Ni3PtGe4 (space group #6)
functional: DFT (PBE)
D(E) averaged from about 0.2 eV below to about 0.2 eV above EF: 0.356 states/eV per atom

NbRuO4 (space group #65), +2.25% shear strain between [001] and [010]
functional: DFT (r2SCAN)
D(E) averaged from about 0.2 eV below to about 0.2 eV above EF: 0.362 states/eV per atom
spin polarisation in the vicinity of the Fermi level: -68.38 %
largest on-site spin moment: 0.987 Bohr magnetons

LiCaPb2 (space group F-43m)
functional: DFT-LDA
D(E) averaged from about 0.2 eV below to about 0.2 eV above EF: 0.440 states/eV per atom
mean Fermi speed: 6.111 10⁵ m/s

Co2C (space group #58), +4.5% shear strain between [001] and [010]
functional: LAK
D(E) averaged from about 0.2 eV below to about 0.2 eV above EF: 0.884 states/eV per atom

CuZnMg (space group #74), +3.6% uniaxial strain along [100], other dimensions held
functional: PBE+D3(BJ)
D(E) averaged from about 0.2 eV below to about 0.2 eV above EF: 0.242 states/eV per atom
uniaxial stress (tension positive): 5.562 GPa

InLi (space group #221)
functional: DFT (PBE)
D(E) averaged from about 0.2 eV below to about 0.2 eV above EF: 0.290 states/eV per atom
mean Fermi speed: 12.43 10⁵ m/s

Fe2Ca2OS2F2 (space group #139), on the lattice of Sr2Fe2OS2F2
functional: vdW-DF-C09
D(E) averaged from about 0.2 eV below to about 0.2 eV above EF: 0.521 states/eV per atom
spin polarisation in the vicinity of the Fermi level: -40.28 %
largest on-site spin moment: 3.329 Bohr magnetons

MoSi2-type CuHf2, -1.6% biaxial strain in the (001) plane
functional: DFT (PBEsol)
D(E) averaged from about 0.2 eV below to about 0.2 eV above EF: 0.507 states/eV per atom
mean Fermi speed: 4.226 10⁵ m/s
E_strain: 5.207 meV atom⁻¹
mean in-plane stress σ∥ (positive = tensile): -2.967 GPa

A7 Sb, +1.2% uniaxial strain along [0001]
functional: DFT (PBE)
remark: doubtful: the k-mesh, or the interpolation on it, may be too coarse
D(E) averaged from about 0.2 eV below to about 0.2 eV above EF: 0.069 states/eV per atom

CsCl-type RhMn
functional: DFT-LDA
remark: doubtful
D(E) averaged from about 0.2 eV below to about 0.2 eV above EF: 0.808 states/eV per atom
mean Fermi speed: 3.850 10⁵ m/s

1T'-TaTe2, -1% biaxial strain in the (001) plane
functional: DFT-LDA
D(E) averaged from about 0.2 eV below to about 0.2 eV above EF: 0.374 states/eV per atom

VAlN2H (space group #187), +2% biaxial strain in the (0001) plane
functional: SCAN
D(E) averaged from about 0.2 eV below to about 0.2 eV above EF: 0.122 states/eV per atom
spin polarisation in the vicinity of the Fermi level: 28.24 %
largest on-site spin moment: 0.959 Bohr magnetons

PbRh6Ge (space group #187), +2.4% biaxial strain in the (0001) plane
functional: WC
D(E) averaged from about 0.2 eV below to about 0.2 eV above EF: 0.918 states/eV per atom

Sn2CoAg5 (space group #25)
functional: vdW-DF
D(E) averaged from about 0.2 eV below to about 0.2 eV above EF: 0.718 states/eV per atom

ordered ReS1.5Se0.5, 2D slab
functional: DFT (PBEsol)
D(E) averaged from about 0.2 eV below to about 0.2 eV above EF: 0.251 states/eV per atom

YAgSb2 (space group P4/nmm)
functional: DFT (PBEsol)
D(E) averaged from about 0.2 eV below to about 0.2 eV above EF: 0.280 states/eV per atom

Ti2CN (space group #164), +2.25% uniaxial strain along [0001]
functional: DFT (PBEsol)
D(E) averaged from about 0.2 eV below to about 0.2 eV above EF: 0.410 states/eV per atom
mean Fermi speed: 3.768 10⁵ m/s

Re3B (space group Cmcm)
functional: LDA (VWN)
D(E) averaged from about 0.2 eV below to about 0.2 eV above EF: 0.572 states/eV per atom

CuAg2Co5 (space group #156)
functional: DFT (PBEsol)
D(E) averaged from about 0.2 eV below to about 0.2 eV above EF: 0.817 states/eV per atom
spin polarisation in the vicinity of the Fermi level: -59.17 %
largest on-site spin moment: 1.678 Bohr magnetons

VNbO4 (space group #187)
functional: TPSS
D(E) averaged from about 0.2 eV below to about 0.2 eV above EF: 0.517 states/eV per atom
spin polarisation in the vicinity of the Fermi level: -10.01 %
largest on-site spin moment: 0.646 Bohr magnetons

Si4C3Ge (space group Amm2), +0.8% uniaxial strain along [010]
functional: LAK
D(E) averaged from about 0.2 eV below to about 0.2 eV above EF: 0.090 states/eV per atom

SnKAs (space group #194)
functional: DFT (r2SCAN)
remark: doubtful
D(E) averaged from about 0.2 eV below to about 0.2 eV above EF: 0.509 states/eV per atom

orthorhombic CrB
functional: DFT (PBEsol)
D(E) averaged from about 0.2 eV below to about 0.2 eV above EF: 0.669 states/eV per atom
mean Fermi speed: 3.397 10⁵ m/s

AlB2-type VB2, at 16 GPa
functional: MS2
D(E) averaged from about 0.2 eV below to about 0.2 eV above EF: 0.364 states/eV per atom
mean Fermi speed: 5.309 10⁵ m/s